DFT results

Tc at the Al position in 2H-AlN (spin state with total moment 5 μB for defect charge -1 and 4 μB for defect charge -2) was studied in DD-r²SCAN, where its mass-weighted displacement ΔQ between the charge states (-1/-2) equals 3.06 amu^½ Å and its largest displacement of an atom between the charge states (-1/-2) equals 0.28 Å.
Within r²SCAN+rVV10, the ligand transfer F* + Sn(acac)2 → acac* + SnF(acac), which hands acac to the added Hf atom (originally bonded to 6 F) on HfF4(100) carrying one additional HfF4 formula unit (surface area of 1.52 nm² per cell) is found to have a Bader charge of the reacting Hf atom at the transition state of 2.88 e, a Bader charge of the reacting F atom at the transition state of -0.74 e and a Bader charge of the reacting Sn atom at the transition state of 1.51 e.
Within RPBE//rev-vdW-DF2, CH2CHCHN(CH2)CH2/Si-terminated NiSi2(111) with an O precoverage of 7.8 nm⁻² (in-plane cell area 1.15 nm²) (remark: the same calculation in rev-vdW-DF2 missed its lab check on clean surfaces; the surface itself rearranges; the layer rearranges into a lower form than its reference; an adsorbed state may be short-lived; the search may have missed a lower arrangement of the layer; may include a further rebuilding of the surface) is found to have a formation energy (against CH4(g), NH3(g) and H2(g)) of 7.58 eV and a change in adsorption energy from the clean surface (positive if weaker) of 0.61 eV.
A surface O atom (bonded to H and Zr; accepting an H bond from N, accepting an H bond from O; 0.4 Å above the adsorbate-free surface's top heavy atom) beside intact adsorbed NH3 on hydroxylated monoclinic ZrO2(-111) surface (4.5 bridging OH/nm²) (surface coverage 0.75 nm⁻²) was studied in HSE06 ΔSCF on r²SCAN+rVV10 geometries (remark: its lab check passed, but had no case like this; a bond of the surface opens), where its core-level O 1s binding energy (from the vacuum level of the adsorbate-free surface, calibrated to one measured line) equals 535.45 eV and its core-level O 1s binding-energy shift (relative to the substrate's own line) equals 0.82 eV.
antipolar o-Hf0.5Zr0.5O2 (Pbca) with 6.25% of cation sites occupied by Al and 6.25% by P (unstressed, disorder represented by a single Hf14Zr14Al2P2O64 quasirandom cell) was studied in HSE06 on r²SCAN+rVV10 geometries (remark: not checked against measurements), where its highest filled level relative to the polar Pca21 phase's (aligned at the anions) equals 0.18 eV and its lowest empty level relative to the polar Pca21 phase's (aligned at the anions) equals -0.21 eV.
Within RPBE//rev-vdW-DF2, SiH2I adsorbed on Si-terminated PtSi(011) (axes b < a < c) precovered with 3.8 CH3 per nm² (in-plane cell area 1.58 nm²) (remark: the same calculation in rev-vdW-DF2 missed its lab check on clean surfaces) is found to have a formation energy (against SiH4(g), HI(g) and H2(g)) of -1.11 eV and a change in adsorption energy from the clean surface (positive if weaker) of 0.11 eV.
Within DFT-HSE06, O on N's site next to a vacancy of N in wurtzite GaN (P63mc) (charge +1, spin 1/2, about Cs symmetry, nucleus: Ga with 2 N at 1.96 Å and 1 O at 2.10 Å, with the most spin) (remark: the isotropic part lacks core polarization) is found to have an isotropic ⁶⁹Ga hyperfine coupling a of 1791 MHz and an axial ⁶⁹Ga hyperfine coupling b (A∥ = a + 2b) of 41.5 MHz.
Within PBEsol on r²SCAN geometries, Nb interstitial in a-Ru80P20 (initially placed in the largest voids and relaxed, averaged over sites) (remark: not checked against measurements; a learned potential made the glass; other atoms move most in some hops) is found to have a solution energy at the easiest hop's saddle (against bulk Nb) of 1.18 eV.
Within LAK ΔSCF on r²SCAN geometries, an O atom (of a hydroxyl; neighbours Ga at 1.92 Å (which has 4 O), Ga at 2.17 Å (5 O), In at 2.37 Å (6 O); H at 0.994 Å; 0.99 Å from the defect) at interstitial H (charge +1; as a hydroxyl; nearest metals Ga at 2.2 Å, Ga at 2.5 Å, In at 2.7 Å, In at 2.8 Å and Ga at 2.8 Å) in In-Ga-O in the amorphous phase (In:Ga at. ratio 2:1) (remark: a learned potential made the glass; without the cell's charged background, about 0.2 eV higher per unit of positive charge) is found to have a core-level O 1s binding-energy shift (relative to its element's mean in the defect-free film) of 1.77 eV.
Pd interstitial in a-Ta2N (initially placed in the largest voids and relaxed, averaged over sites) was studied in PBEsol on r²SCAN geometries (remark: the same calculation in r2SCAN missed its lab check; a learned potential made the glass; other atoms move most in some hops; the glass settled further at some sites; single hops understate the barrier to diffusion), where its solution energy at the easiest hop's saddle (against bulk Pd) equals 1.24 eV.
the aqueous oxidation of the Si-Si bond of SiHF2-SiH3 (a cluster model of silicon) by H2O2 with HF (3 further explicit waters, etchant at 1 mol/L, its parts already together, multistep oxidation) was studied in ωB97M-V/SMD//B3LYP-D4 (remark: this method missed its lab check; the change with temperature is unreliable), where its Gibbs energy barrier at 80 °C (largest rise from the reactants or any minimum reached first) equals 67.6 kJ/mol and its log10 of the Eyring rate per bond in s⁻¹ (80 °C, 1 mol/L of preassociated etchant) equals 2.9.
the vapor-phase ligand metathesis of TaH2(CH3)Cl2 with SiH4 giving TaH3Cl2 and SiH3CH3 was studied in transition-state theory with Eckart tunneling on PBE0-D3(BJ)//ωB97X-D3(BJ) (remark: not checked against measurements), where its log10 of the rate constant in cm³ molecule⁻¹ s⁻¹ (100 °C, high-pressure limit) equals -25.1, its log10 of the rate constant in cm³ molecule⁻¹ s⁻¹ (200 °C, high-pressure limit) equals -22.7, its log10 of the rate constant in cm³ molecule⁻¹ s⁻¹ (300 °C, high-pressure limit) equals -21.2 and its log10 of the rate constant in cm³ molecule⁻¹ s⁻¹ (400 °C, high-pressure limit) equals -20.1.
Within DFT (LDA), perovskite-phase CaTiO3 with 2 niobium substituted for titanium and 1 calcium vacancy for every 8 formula units (most stable configuration found, fully relaxed, P1 symmetry, pseudocubic a ≤ b ≤ c) (remark: not checked against measurements; the perovskite cell's tilts and polarity may come from its cation order) is found to have a mean bond angle at the anions that join octahedra of 153.1 degrees and a largest deviation of a cell angle from 90° of 1.3 degrees.
A surface Ti atom (bonded to 5 O, and to Cl of the adsorbate; 0.8 Å below the adsorbate-free surface's top heavy atom; one of 2 alike) beside reacted SiHCl3 (split into Cl2HSi (on O and Ti) and Cl (on Ti)) on pristine anatase TiO2(101) (surface coverage 0.86 nm⁻²) was studied in r²SCAN on r²SCAN+rVV10 geometries (remark: other products may be lower), where its Bader charge of Ti (ground state) equals 2.27 e and its Bader charge of Ti (with the core hole, counting its charge) equals 2.07 e.
Within DFT-HSE06, a N interstitial in ordered Hf0.5Zr0.5O2 (Pc, monoclinic) (N↑ − N↓ equivalent to 0 μB at q = +5 and 1 μB at q = +4, higher-lying local minimum at q = +5) (remark: one charge is never the lowest (negative U); an unsure charge correction; a lower structure may be missing; the host itself traps this carrier about as well) is found to have a transition level above valence band (+5/+4) of 0.29 eV and a transition level below conduction band (+5/+4) of 5.33 eV.
Within transition-state theory on HSE06-D3(BJ)//r²SCAN+rVV10 with a ωB97M-V cluster correction, the reaction O-H* + SiH3(NiPr2) → O-SiH2(NiPr2)* + H2 (first ligand exchange) on amorphous SiO2 with 4.1 × 10¹⁴ OH groups/cm² (in-plane supercell area of 1.45 nm²) (remark: r2SCAN+rVV10 missed its lab check on barriers; one patch of a glass that a learned potential made) is found to have a log10 of the rate constant of crossing the barrier in s⁻¹ (from the adsorbed state, 100 °C) of -9.8, a log10 of the rate constant of crossing the barrier in s⁻¹ (from the adsorbed state, 200 °C) of -5.1, a log10 of the rate constant of crossing the barrier in s⁻¹ (from the adsorbed state, 300 °C) of -2.0 and a log10 of the rate constant of crossing the barrier in s⁻¹ (from the adsorbed state, 400 °C) of 0.1.
Within r²SCAN+rVV10, parallel CdI2-type ZnBr2-on-HfSe2 bilayer, AbC BcA stacked (atomic planes listed from the bottom, A/B/C for anions, layers strained to share one in-plane unit cell) (remark: not checked against measurements) is found to have a valence band maximum relative to the vacuum above (at Γ) of -5.822 eV, a share of the valence band maximum on layer 1 from the bottom of 100 %, a share of the valence band maximum on layer 2 from the bottom of 0.00 %, a conduction band minimum relative to the vacuum above (at M) of -4.929 eV, a share of the conduction band minimum on layer 1 from the bottom of 100 % and a share of the conduction band minimum on layer 2 from the bottom of 0.00 %.
a free-standing (001) slab of monoclinic (P21/c) Hf0.5Zr0.5O2 with 6 cation layers (Hf and Zr in alternate planes, 2×1 cell, bare, doped with 1 Y for Hf and 1 interstitial H per 53 Å² cell, dopants in the middle layers) was studied in r²SCAN+rVV10 (remark: not checked against measurements; the k-mesh can miss a band edge), where its ionisation energy (face with the higher vacuum level before doping) equals 7.52 eV, its ionisation energy (face with the lower vacuum level before doping) equals 7.33 eV, its electron affinity (face with the higher vacuum level before doping) equals 3.58 eV, its electron affinity (face with the lower vacuum level before doping) equals 3.39 eV and its computed band gap (counting any surface states) equals 3.94 eV.
Sc- and P-codoped o-Hf0.5Zr0.5O2 (Pca2₁), Sc at 9.38% and P at 9.38% of the cation sublattice (unstressed, disorder represented by a single Hf13Zr13Sc3P3O64 quasirandom cell) was studied in r²SCAN+rVV10, where its density equals 7.372 g/cm³ and its effective polar phonon frequency equals 299 cm-1.
Within optB88-vdW//rev-vdW-DF2, SiH2I2* dissociation to SiH2I* and I* on N(CH3)2-precovered (3.7 nm⁻²), Si-terminated C54-TiSi2(111) (in-plane cell area 1.36 nm²) (remark: not checked against measurements; it may split as it lands) is found to have a reaction energy (each species adsorbed separately) of -0.39 eV.
gaseous Zr(vinyl)(NMe2)3 (name: tris(dimethylamido)(vinyl)zirconium) was studied in ωB97X-D3(BJ), where its Hirshfeld charge on the Zr atom equals 0.64 e, its Hirshfeld charge on the vinyl ligand equals -0.26 e and its Hirshfeld charge on each dimethylamido ligand equals -0.12 e.
one N atom on free-standing graphene with a trivacancy was studied in rev-vdW-DF2 on r²SCAN+rVV10 geometries (remark: barely checked against measurements), where its binding energy (at its deepest site, against the free atom, positive if bound) equals 8.35 eV, its energy relative to ½ N2 (at its deepest site) equals -3.23 eV and its energy relative to an adatom on the pristine sheet (at its deepest site) equals -7.56 eV.
The removal of one surface atom as GaCl(g) on initially bare GaAs(110), after adsorbing 4.4 HCl per nm² (1.35 nm² cell) was studied in rev-vdW-DF2//r²SCAN+rVV10 (remark: not checked against measurements; an upper bound), where its removal energy (at the easiest site found, with any ligands taken from the surface) equals 2.76 eV.
An O atom (bonded to 2 In and 1 Zn; to 3 In and 1 Zn without the defect; 1.68 Å from the defect) at interstitial H (charge -1; as a hydroxyl; nearest metals Zn at 2.4 Å, In at 2.6 Å, In at 2.9 Å, In at 3.0 Å and In at 3.0 Å) in amorphous In-Zn oxide (In:Zn = 5:1) was studied in DFT-r2SCAN (remark: such values missed their lab check; a learned potential made the glass; the structure isn't a minimum in HSE06; it may ionize in a larger cell; metals trap two of the electrons, and in HSE06 such forms are almost never as stable as charge +1; includes a lasting rearrangement of the glass), where its quadrupole coupling C_Q of ¹⁷O equals -2.88 MHz and its field-gradient asymmetry η equals 0.73.